Task: estimate the r²SCAN result for Fe₇Ga₃ (R3̄m).
Answer: V/N 12.3 Å3/atom

Q: What does r²SCAN+rVV10 give for AgTe₃ (Im3̄m)?
A: The ρ is 7.27 g/cc, the signed distance to the hull of all other phases (positive above) is 11 meV per atom, the E_coh is 2.69 eV/atom and the Fermi-level density of states is 0.61 per eV per atom.

Task: estimate the HSE06 with spin-orbit coupling where it matters, over all directions result for Zn₂GeSiN₄ (P2₁).
Answer: electron band mass 0.29 m₀

Q: What does r²SCAN give for Ti₃NiN (Cmcm)?
A: The E_f is -1.06 eV/atom.

Task: estimate the r²SCAN+U ΔSCF, scaled to measurement result for Sr₂MgH₆ (P3̄m1).
Answer: estimated position of the lowest-energy 4f–5d absorption of trivalent cerium 3.28 eV

Q: What does r²SCAN give for the (20-21) surface of Sc3Tc (P63/mmc)?
A: The E_vac − EF is 3.27 eV.

Task: estimate the r²SCAN+rVV10 result for neutral Vac_Te in Ag₂CdSiTe₄ (I4̄2m).
Answer: net magnetic moment of the vacancy supercell relative to the pristine supercell 0.00 μ_B

Task: estimate the r²SCAN result for a (110) slab of SrCu₂O₄ (I4₁/a).
Answer: surface energy per unit area 1.34 J m⁻²

Q: What does r²SCAN give for Hf₂Si (dihafnium silicide) (P6₃/mmc)?
A: The elongation of the equilibrium morphology is 1.05, the Wulff shape flatness is 1, the area fraction of the dominant facet family in the Wulff shape is 43 %, the weighted surface energy γ̄ (Wulff shape) is 1.832 J m⁻², the nanoparticle formation energy (size 5 nm) is -0.228 eV/atom and the Wulff shape sphericity Ψ is 0.95.

Task: estimate the r²SCAN result for La₃AlC₃ (P2₁/c).
Answer: bulk modulus K 68 GPa

Task: estimate the a learned potential, in random cells that it relaxed and DFT didn't result for RbLiMgO2 (C2/m) (pair: Li Mg).
Answer: ordering energy from a machine-learning potential, with cells relaxed by the potential rather than by DFT 54 meV per atom

Q: What does LDA give for a (011̄2) slab of hexagonal perovskite Ba₅Ta₄O₁₅?
A: The surface energy per unit area is 1.14 J m⁻².

Q: What does LDA give for a (210) slab of ZrMoSi (Pnma)?
A: The surface energy per unit area is 2.46 J m⁻².

Task: estimate the r²SCAN+rVV10 result for Zn₄SeS₃ (P4̄3m).
Answer: E_f -0.93 eV/atom

Q: What does r²SCAN+rVV10 give for Ag8Cd4Si4Te7Se8S (P1)?
A: The V/N is 27.3 Å3/atom.

Task: estimate the r²SCAN result for Cs₃Ta(O₂)₄ (cesium tetraperoxotantalate) (I4̄2m).
Answer: V/N 19.1 Å3/atom

Q: What does r²SCAN give for Lu₃Pt₄ (R3̄)?
A: The calculated band gap is 0.00 eV.

Task: estimate the HSE06 result for LaY3S6 (P21/m).
Answer: calculated min. direct gap 1.88 eV

Q: What does r²SCAN+rVV10 give for HfTi₃O₈ (P1̄)?
A: The ρ is 6.17 g/cc, the signed distance to the hull of all other phases (positive above) is 40 meV per atom and the E_coh is 7.15 eV/atom.

Task: estimate the r²SCAN result for a (0001) slab of hexagonal magnesium diboride (remark: on (0001), next to B and Mg, at a higher saddle than the lowest, with the bond at 1.81 Å).
Answer: N₂ dissociation TS energy (r2SCAN) 1.108 eV

Q: What does r²SCANh give for Cu₂SiSe₂S (Cmc2₁)?
A: The V/N is 19.5 Å3/atom.

Q: What does HSE06 give for Tm₂CuGe₂O₈ (Cm)?
A: The V/N is 11.8 Å3/atom.

Q: What does r²SCAN+rVV10 give for RbLi₂PTe₄ (I4̄2m)?
A: The E_f is -0.65 eV/atom.

Task: estimate the r²SCAN result for CaPdSn (Pnma).
Answer: shear modulus μ 27 GPa and modulus of elasticity 71 GPa

Q: What does r²SCAN give for CrNi₁₅Si₂₄ (P3m1)?
A: The maximum local magnetic moment is 2.06 μ_B, the magnetisation μ0M is 0.00 T, the spin polarization ratio at the Fermi energy (absolute value) is 0.00 % and the energy gain of the FM state over the most stable alternative spin configuration is -33 meV per magnetic atom.

Q: What does r²SCAN give for Tm₃Co₂Si₃ (Cmcm)?
A: The E_f is -0.78 eV/atom.

Task: estimate the r²SCAN result for a (111) slab of TiAuGa₂ (P4/mmm).
Answer: DFT-r2SCAN CO adsorption energy -1.53 eV

Q: What does r²SCAN give for the (001) surface of K3Ca2BiO6 (C2/m)?
A: The surface energy per unit area is 0.77 J m⁻².

Q: What does r²SCAN give for Sc₃MgCu₄ (R3̄m)?
A: The net spin moment is 0.00 μB per atom.

Task: estimate the r²SCAN+rVV10 result for Bi₃TeS₆ (P2₁/m) (no spin).
Answer: E_f -0.32 eV/atom

Q: What does r²SCAN+rVV10 give for RhHg₇As₁₆ (P1)?
A: The E_f is 0.08 eV/atom.

Q: What does RPBE give for the (310) surface of CaCu4Ga2 (P42/mnm)?
A: The non-dissociative N₂ adsorption energy with the RPBE functional is -0.11 eV.